Computed values

compound, symmetry, system, functional, remark, result
H2O adsorbed on Co/Si-terminated CoSi2(110), -, -, r²SCAN+rVV10//rev-vdW-DF2, the same calculation in rev-vdW-DF2 missed its lab check, energy of adsorption (negative = exothermic) -0.63 eV
the reaction MoBr4* + SiI3* → MoBr3* + SiBrI3* on Si-terminated Mo3Si(110), -, -, optB88-vdW//rev-vdW-DF2, the same calculation in rev-vdW-DF2 missed its lab check, activation energy Ea (reference: reactants adsorbed separately) 1.01 eV
"initially bare AlN(10-10), after adsorbing 13.0 Cl per nm²", -, 0.93 nm² cell, r²SCAN+rVV10, "a rebuilt layer, which a real surface needn't reach; from a provisional projection", "mean Cl-Al ICOHP for added chlorine bonded to 1 Al -7.26 eV; avg. Cl-Al bond order from ICOBI, added Cl on 1 Al 0.88"
InGaZnO4 in the amorphous state, -, "O atom (bonded to 2 In and 1 Zn; 3.72 Å from the defect) at an O vacancy holding one H (charge +1; as H on metal; the missing O was bonded to 1 In, 1 Ga and 1 Zn; nearest metals Ga at 2.0 Å, Zn at 2.0 Å, In at 2.5 Å, Zn at 3.2 Å and In at 3.4 Å)", r²SCAN, "not checked against measurements; a learned potential made the glass; without the cell's charged background, about 0.2 eV higher per unit of positive charge; with the core hole its sign may differ", initial-state O 1s binding energy relative to the average for oxygen in the defect-free film -0.31 eV; change in the atom's initial-state O 1s binding energy on introducing the defect 0.21 eV
amorphous In-Ga-Zn oxide (In:Ga:Zn = 2:1:2), -, "O atom (bonded to 2 In and 2 Zn; 2.77 Å from the defect) at interstitial H (charge -1; as H on metal; nearest metals Zn at 1.8 Å, In at 1.9 Å, Zn at 2.4 Å, In at 3.3 Å and Zn at 3.4 Å)", HSE06 on r²SCAN geometries, such values missed their lab check; a learned potential made the glass; usually not the lowest form at this charge, nuclear quadrupole coupling constant C_Q of ¹⁷O -2.18 MHz
gas-phase reaction AlEt2Cl + NH3 → AlEtCl(NH2) + C2H6, -, -, ωB97M-V//PBE0-D3(BJ), not checked against measurements, 298 K reaction enthalpy -102.0 kJ/mol; reaction Gibbs free energy at 298 K and 1 bar -102 kJ/mol; reaction Gibbs free energy at 500 K and 1 bar -103 kJ/mol; reaction Gibbs free energy at 700 K and 1 bar -104 kJ/mol
"SiH3F(ads) → SiH3(ads) + F(ads) on C54-TiSi2(131) (Si/Ti termination, a < b < c)", -, -, r²SCAN+rVV10//rev-vdW-DF2, not checked against measurements, "surface reaction energy ΔE, each adsorbate in its own cell -1.08 eV"
formation of W(SiH2Cl)Cl4 from WCl5 and SiH2 via gas-phase insertion, -, -, PBE0-D3(BJ)//ωB97X-D3(BJ), the same calculation in ωB97M-V missed its lab check on transition metals' reaction enthalpies; strong spin-orbit coupling is left out; the bond is only partly broken in the product, ΔHr(T = 298 K) -265.4 kJ/mol
α-quartz SiO2(0001) with 9.7 geminal silanols per nm², -, "etch step (*O)2SiF2 + CF4(g) → (*O)SiF3 + *OCF3 (CF4 breaking the Si-O back bond), 1.44 nm² cell", HSE06-D3(BJ)//r²SCAN+rVV10, r2SCAN+rVV10 missed its lab check on barriers; a lower path may exist, intrinsic activation barrier (referenced to the adsorbed reactants) 4.64 eV; ΔE‡ measured from the separated reactants 4.53 eV; back-reaction barrier 2.42 eV; overall barrier height (largest energy of any state relative to any preceding state) 4.64 eV
Si-centred dangling bond with mixed Si₂Ge back-bonding in HfO2/SiO2/Si0.5Ge0.5(001) strained to Si, -, "0.6 Å into the Si0.5Ge0.5 from interface 4, the lower (001) face of Si0.5Ge0.5 against SiO2, total charge 0, reaction: Si• + H2 → Si-H + H", r²SCAN+rVV10, "one path at one site in one model; the released atom ends up bonded, not free; the same calculation in HSE06 missed its lab check", forward energy barrier 0.98 eV
monoclinic ZrO2, P21/c, "Be migration by the interstitial mechanism, path: the lowest for long-range travel along one line, charge +2", PBEsol, not checked against measurements, "Em 0.60 eV; activation volume for migration (positive when the barrier increases with pressure) 3.5 Å^3; dE_m/dε for in-plane biaxial strain, (001) plane (ε > 0 in tension) 7 meV/%; dE_m/dε (uniaxial stress ∥ [100], tensile ε > 0) -27 meV/%"
"2×1-reconstructed Si(001), otherwise H-terminated", -, "reaction Ge2H6(g) → GeH3* + GeH3* (dissociative adsorption; GeH3 goes to the Si atom and GeH3 to the Ge atom) at the two atoms of one dimer (bare Si and bare Ge), 2.36 nm² cell", HSE06-D3(BJ)//r²SCAN+rVV10, r2SCAN+rVV10 missed its lab check on barriers; a lower path may exist, "transition-state energy relative to the adsorbed state 0.76 eV; apparent barrier referenced to separated reactants 0.05 eV; energetic span δE, max(Ej − Ei) with state j after state i 0.76 eV"